{"formula": "SnGeSi4", "sg": "P3m1, No. 156", "case": "ε_[1-100] = -1.5%, uniaxial", "xc": "DFT (LDA)", "lowest optical phonon frequency at Γ (imaginary shown as negative) [1/cm]": 61.74}
{"formula": "beta-Li3N", "sg": "P63/mmc", "xc": "DFT-PBEsol", "lowest optical phonon frequency at Γ (imaginary shown as negative) [1/cm]": 234.2, "one-third of the trace of the high-frequency dielectric tensor": 5.515}
{"formula": "LiCo7O8", "sg": "R-3m, No. 166", "xc": "PET-OMat-S (machine-learned potential)", "remark": "doubtful", "lowest optical phonon frequency at Γ (imaginary shown as negative) [1/cm]": 141.8}
{"formula": "hcp Ti", "case": "under biaxial strain of +2.4% in the (0001) plane, other dimensions fixed", "xc": "GFN1-xTB (tight binding)", "lowest optical phonon frequency at Γ (imaginary shown as negative) [1/cm]": 149.9}